DFT results

| Crystal | Case | Functional | Remark | Energy barrier for the surface reaction from the adsorbed initial state [eV] | Activation energy of the reverse reaction from the separately adsorbed products [eV] | ΔΔE_TS (covered − clean, each vs. gas phase) [eV] |
|---|---|---|---|---|---|---|
| C₂H₂* dissociation to 2 CH* on Ru(0001) pre-covered with 3.9 O atoms/nm² | 1.02 nm² surface supercell | r²SCAN+rVV10//rev-vdW-DF2 | the same calculation in rev-vdW-DF2 missed its lab check on clean surfaces' barriers | 0.94 | 0.90 | 0.74 |